Calculations on a (110) slab of YSc2CuAl3Ge2 (space group Amm2) (7.6 Å thick film) with v2-sregTM yield a work function of 3.7 eV.
With HSE06 hybrid DFT, we obtain for a (010) slab of Ti2Nb3N5 (space group C2/m) (8.6 Å thick film) a work function of 2.6 eV.
Calculations on a (10-10) slab of Hf3Cu4Si2 (space group P-62m) (5.4 Å thick film) with DFT (PBEsol) yield a work function of 3.6 eV.
With DFT-LDA, we obtain for a (110) slab of RuFeP4 (space group P2/m) (12.2 Å thick film) a work function of 5.2 eV.
With mTASK, we obtain for a (110) slab of ScPdAuZn (space group F-43m) (13.5 Å thick film) a work function of 3.4 eV.
Calculations on a (110) slab of Mg4AgGa5 (space group P4/mmm) (4.2 Å thick film) with vdW-DF2 yield a work function of 4.0 eV.
With r2SCAN meta-GGA, we obtain for the (10-10) surface of ScPt3Al2 (space group P63/mmc) (7.4 Å film) a work function of 4.5 eV.
Calculations on a (11-20) film of LaAuAs (about 9 Å thick (on the ordered crystal's own axes), with Ni for the outermost Au) with DFT (PBEsol) yield a work function of 3.2 eV.
With HSE06 hybrid DFT, we obtain for a (101) slab of Mg4NbRh5 (space group P4/mmm) (12.2 Å thick film) a work function of 3.6 eV.
Calculations on a (100) slab of La5Ir2Zn5 (space group C2/m) (5.7 Å thick film) with MS-PBEl yield a work function of 2.5 eV.
Calculations on a (110) slab of Rh4CoGa5 (space group P4/mmm) (4.2 Å thick film) with DFT (PBEsol) yield a work function of 4.8 eV.
With HSE06 hybrid DFT, we obtain for a (010) slab of Hf3Rh2PdGaAl2 (space group Amm2) (12.4 Å thick film) a work function of 4.2 eV.